- a single Cl adatom on Cu(110): DFT (PBEsol) (remark: not checked against measurements) adsorption energy from the free atom (negative if bound) -3.758 eV